DFT results

Q: What does r2SCAN+rVV10 shifted to the HSE06 gap give for strontium terbium protactinium phosphide (Sr₂TbPaP₄) (space group P2/m, no. 10)?
A: The refractive index at long wavelengths is 3.41, the electronic permittivity is 11.7, the refractive index at 589 nm is 3.57, the birefringence at long wavelengths is 0.277, the birefringence at 589 nm is 0.587 and the onset of direct absorption at 1 per μm is 0.89 eV.

Task: estimate the r2SCAN+U result for calcium lanthanum chromium oxide (CaLa₂CrO₆) (space group P1̄, no. 2).
Answer: energy above hull 56 meV/atom and density 5.88 g/cm³